Co2PdPt6 [C2/m] / r²SCAN / Co-site μ_spin magnitude (incl. SOC) 2.26 μ_B / Pd-site μ_spin magnitude (incl. SOC) 0.27 μ_B / Pt-site μ_spin magnitude (incl. SOC) 0.29 μ_B / total spin magnetic moment with spin-orbit coupling 6.22 μB per formula unit
monoclinic AuPd₈As₂ [C2/m, no. 12] / r²SCAN / cell volume per atom 16.0 Å3/atom